DFT results

According to revTPSS, Cd₆SeS₃Te₂ (#5) (under +1.2% shear between [100] and [010]) has a computed energy band gap of 0.69 eV.